DFT results

PBEsol+D3 predicts that Pb substituting for Si in high-pressure clinoenstatite (MgSiO3) (C2/c) (1 in 8) (remark: doubtful: it includes the strain energy of another functional's geometry) has a ΔE<sub>sub</sub> of 7.6 eV.
r²SCAN+D3(BJ)-ATM gives the (010) surface of wolframite-type ScNbO4 (P2/c) (11.3 Å film) an ionisation energy of 7.4 eV.
PBEsol predicts that the (100) B19 NbPt surface (4.6 Å slab) has a surface energy per unit area of 2.3 J m⁻².
SevenNet-l3i5 (machine-learned potential) predicts that BeZn3SeTe3 (Cm) has an atomic volume of 27 Å^3/atom.
PBEsol gives the (010) SrYAuSe<sub>3</sub> surface (No. 11) (8.2 Å slab) a calculated electronic band gap of 1.8 eV.
v2-sregTM gives a (100) slab of Sc<sub>2</sub>Zn<sub>2</sub>Sn (thickness ≈ 10 Å, indices referred to the ordered cell, Lu substituted for the outermost Sc) an electronic density of states near the Fermi level (within about 0.2 eV) of 0.622 states/eV per atom.
PBEsol gives the (001) LaAuS<sub>2</sub> surface (No. 51) (5.8 Å slab) a calculated direct band gap of 0.929 eV.
optB88-vdW gives an Ir-on-Sc substitution (Ir<sub>Sc</sub>) in zircon scandium vanadate (substituted fraction x = 1/6) (remark: doubtful: it includes the strain energy of another functional's geometry) a ΔE<sub>sub</sub> of 9.7 eV.
rev-vdW-DF2 gives a neutral Pt interstitial (Pt<sub>i</sub>) in Ba<sub>2</sub>Pt<sub>3</sub> (No. 15) (30-atom supercell, Ba-rich conditions) an E<sub>form</sub> of 2.9 eV.
HSE06 gives Ir substituting for Ru in YRu2Ga2B (P4/mmm) (1 in 8) a ΔE<sub>sub</sub> of -0.3 eV.
LDA predicts that Cu3AsS4 (P-43m) has an electronic density of states near the Fermi level (within about 0.4 eV) of 0.376 states/eV per atom.
r2SCAN gives the (110) surface of La3PdZn (C2/m) (10.4 Å film) a vacuum work function of 2.8 eV.
HSE06 predicts that a Ta-on-Zr substitution (Ta<sub>Zr</sub>) in Zr<sub>2</sub>V<sub>3</sub>Cr (No. 166) (substituted fraction x = 1/8) has a ΔE<sub>sub</sub> of -0.5 eV.
r2SCAN predicts that In<sub>3</sub>GaAl<sub>2</sub>P<sub>3</sub>Sb<sub>2</sub>As (No. 146) has an atomic volume of 26 Å^3/atom.
GAM predicts that neutral Ca on the Fe site (CaFe) in CaFeO<sub>2</sub>Cl (No. 12) (supercell of 30 atoms) (remark: not the ground state) has a M<sub>tot</sub> per cell of 24 μ_B and a maximum local spin moment of 3.969 μ_B.
PBEsol gives neutral Cd on the Te site (CdTe) (site 1 of 3) in MgCdSTe (No. 156) (36-atom host supercell, chemical potentials taken from the elemental phases) an E<sub>form</sub> of 2.6 eV.
HSE06 predicts that the (101) surface of Nb4ZnSi (P4/mcc) (5.9 Å film) has a vacuum work function of 4.0 eV.
r²SCAN+rVV10 predicts that a neutral P interstitial (P<sub>i</sub>) in KNa<sub>2</sub>P (No. 59) (supercell of 32 atoms) has a M<sub>tot</sub> per cell of 1 μ_B and a maximum local spin moment of 0.202 μ_B.
PBEsol predicts that neutral C in an interstitial position (C<sub>i</sub>) in Ca<sub>4</sub>Cu<sub>3</sub>Zn (No. 25) (32-atom host supercell, chemical potentials taken from the elemental phases) has an E<sub>form</sub> of 1.5 eV.
PBEsol gives a Si-on-Cr substitution (SiCr) (6-fold site) in C14 Laves phase TiCr<sub>2</sub> (substituted fraction x = 1/24) an electronic density of states near the Fermi level (within about 0.4 eV) of 0.812 states/eV per atom.
MACE-MPA-0 (machine-learned potential) predicts that Y<sub>3</sub>NiSn<sub>5</sub> (No. 189) (remark: doubtful: the cell is unstable against strain in DFT) has an elastic constant C<sub>44</sub> of 24.80 GPa and a ν<sub>H</sub> of 0.420.
HSE06 gives Nb<sub>2</sub>W<sub>4</sub>PtAl (No. 6) (remark: doubtful: it includes the strain energy of another functional's geometry) a ΔH<sub>f</sub> of -0.1 eV/atom.
r2SCAN predicts that a neutral vacant La site (VLa) in SrLa<sub>2</sub>AlO (No. 123) (supercell of 30 atoms) has an electronic density of states near the Fermi level (within about 0.4 eV) of 0.506 states/eV per atom.
PBEsol predicts that a neutral vacant O site (VO) in a sheet of CuAsO<sub>2</sub> (supercell of 32 atoms) (remark: doubtful) has an ionisation energy of 4.6 eV.